[r2SCAN] V-W-Al compound VW4Al (C2/m, no. 12): average V Bader charge = 0.83 e, average W Bader charge = -0.53 e, average Al Bader charge = 1.27 e
[r2SCAN] Sr3Ag2Zn2P4 (strontium silver zinc phosphide) (P-3m1, no. 164): elastic modulus c11 = 134 GPa, elastic modulus c12 = 45.0 GPa, elastic modulus c13 = 32.1 GPa, elastic modulus c33 = 102 GPa, elastic modulus c44 = 36.5 GPa, elastic modulus c14 = -1.8 GPa